{"formula": "Mn₂Ni₃Cu₃", "sg": "R32", "xc": "GGA-PBEsol", "total magnetic moment per atom [μB per atom]": 1.0}
{"formula": "Fe₄CoPdNi₂(100) surface", "sg": "I4mm", "case": "3.6 Å film", "xc": "GGA-PBEsol", "total magnetic moment per atom [μB per atom]": 1.9}
{"formula": "VAu₅", "sg": "P2/m", "xc": "GGA-PBEsol", "total magnetic moment per atom [μB per atom]": 0.4}
{"formula": "PVS₄", "sg": "C2/m", "xc": "rVV10", "total magnetic moment per atom [μB per atom]": 0.0}
{"formula": "TiCoSi", "sg": "P21/m", "case": "(010) surface, 3.6 Å film", "xc": "GGA-PBEsol", "total magnetic moment per atom [μB per atom]": 0.1}
{"formula": "MnRuIrGe", "sg": "F4̄3m", "xc": "r2SCAN meta-GGA", "total magnetic moment per atom [μB per atom]": 1.0}
{"formula": "CrGe₂(001) surface", "sg": "Pnma", "case": "12.3 Å film", "xc": "GGA-PBEsol", "total magnetic moment per atom [μB per atom]": 0.3}
{"formula": "CoFe₂Se₄", "sg": "C2/m", "xc": "r2SCAN meta-GGA", "total magnetic moment per atom [μB per atom]": 0.7}
{"formula": "KHoS₂", "sg": "R3̄m", "xc": "r2SCAN meta-GGA", "remark": "not the ground state", "total magnetic moment per atom [μB per atom]": 1.0}
{"formula": "Fe₃NiB₂", "sg": "Fmm2", "xc": "r2SCAN+rVV10", "total magnetic moment per atom [μB per atom]": 1.2}
{"formula": "CoAs₂O₆(101̄1) surface", "sg": "P3̄1m", "case": "12.1 Å film", "xc": "HISS", "remark": "not the ground state", "total magnetic moment per atom [μB per atom]": 0.3}
{"formula": "VCu₃O₆(100) surface", "sg": "Cmc2₁", "case": "7.9 Å film", "xc": "GGA-PBEsol", "total magnetic moment per atom [μB per atom]": 0.0}
{"formula": "MnRhPtAl", "sg": "F4̄3m", "xc": "GGA-PBEsol", "total magnetic moment per atom [μB per atom]": 1.1}
{"formula": "MnPd₄", "sg": "I4/m", "xc": "r2SCAN meta-GGA", "remark": "not the ground state", "total magnetic moment per atom [μB per atom]": 1.1}
{"formula": "YMnFeSi2", "sg": "I-4m2", "xc": "GGA-PBEsol", "total magnetic moment per atom [μB per atom]": 0.5}
{"formula": "Co₃AuSn₂(101̄0) surface", "sg": "P3̄m1", "case": "11.2 Å film", "xc": "r2SCAN meta-GGA", "total magnetic moment per atom [μB per atom]": 0.7}
{"formula": "Zr₅RuFe₄(110) surface", "sg": "P4/mmm", "case": "8.9 Å film", "xc": "GGA-PBEsol", "total magnetic moment per atom [μB per atom]": 0.2}
{"formula": "ordered PuOI₀.₂₅Cl₀.₇₅", "sg": "I4mm", "xc": "HSE06 hybrid DFT", "total magnetic moment per atom [μB per atom]": 1.7}
{"formula": "Mg₅VO₆(010) surface", "sg": "C2/m", "case": "13.4 Å film", "xc": "mBEEF", "remark": "doubtful", "total magnetic moment per atom [μB per atom]": 0.2}
{"formula": "Cs2KMoBr4Cl2", "sg": "I4/mmm", "xc": "revTPSS", "total magnetic moment per atom [μB per atom]": 0.3}
{"formula": "FeCo₅(110) surface", "sg": "P4/mmm", "case": "10.4 Å film", "xc": "HSE06 hybrid DFT", "total magnetic moment per atom [μB per atom]": 2.1}
{"formula": "CaMnSb₂(100) surface", "sg": "P4/nmm", "case": "8.6 Å film", "xc": "GGA-PBEsol", "remark": "not the ground state", "total magnetic moment per atom [μB per atom]": 0.6}
{"formula": "BaCoSi(100) surface", "sg": "P4/nmm", "case": "3.9 Å film", "xc": "r2SCAN+rVV10", "total magnetic moment per atom [μB per atom]": 0.1}
{"formula": "PdNi(001) surface", "sg": "C2/m", "case": "17.3 Å film", "xc": "WC", "total magnetic moment per atom [μB per atom]": 0.5}
{"formula": "MnFeCo5", "sg": "P2/m", "xc": "HSE06 hybrid DFT", "total magnetic moment per atom [μB per atom]": 2.2}
{"formula": "LiMnCl3", "sg": "R-3", "xc": "HSE06 hybrid DFT", "total magnetic moment per atom [μB per atom]": 1.0}
{"formula": "MgMoF₆", "sg": "C2/m", "xc": "r2SCAN+D3(BJ)-ATM", "total magnetic moment per atom [μB per atom]": 0.2}
{"formula": "Y2MnGa3", "sg": "P63/mmc", "case": "(10-10) surface, 14.3 Å film", "xc": "optB88-vdW", "total magnetic moment per atom [μB per atom]": 0.5}
{"formula": "RhNiCu₂(112̄0) surface", "sg": "R3̄m", "case": "6.4 Å film", "xc": "GGA-PBEsol", "total magnetic moment per atom [μB per atom]": 0.2}
{"formula": "Fe₄CoPt₂Ni(110) surface", "sg": "P4mm", "case": "5.7 Å film", "xc": "r2SCAN meta-GGA", "total magnetic moment per atom [μB per atom]": 2.0}
{"formula": "K2NiF4-type K₂CoF₄(001) surface", "sg": "I4/mmm", "case": "19.6 Å film", "xc": "GGA-PBEsol", "total magnetic moment per atom [μB per atom]": 0.4}
{"formula": "MnGeCl₄", "sg": "C2/m", "case": "two-dimensional structure, 2 layers", "xc": "r2SCAN+rVV10", "total magnetic moment per atom [μB per atom]": 0.8}